Calculations on a pair made of a vacant zinc site and hydrogen in an interstitial position in wurtzite ZnO (P6₃mc, hexagonal) (charge +1, spin 1, about Cs symmetry, nucleus: Zn with 4 O at 1.94 to 2.01 Å, 2.01 Å from the atom with the most spin, mean of 2 alike, the higher in isotropic coupling's size of 2 such) with r²SCAN on HSE06 geometries yield a ⁶⁷Zn quadrupolar coupling constant CQ of 13.2 MHz and a spin density integrated over the atom's Voronoi cell of 0.012 electrons.

With DD-PBE0 on HSE06 geometries, we obtain for a pair made of substitutional magnesium on the zinc site and an oxygen self-interstitial in InGaZnO₄ (P2/m, monoclinic) (Ga and Zn ordered in rows, charge +1, spin 1/2, about Cs symmetry, nucleus: Zn with 4 O at 1.98 to 2.00 Å, 3.08 Å from the atom with the most spin, mean of 2 alike) a ⁶⁷Zn quadrupolar coupling constant CQ of 5.67 MHz and a spin density integrated over the atom's Voronoi cell of -0.001 electrons.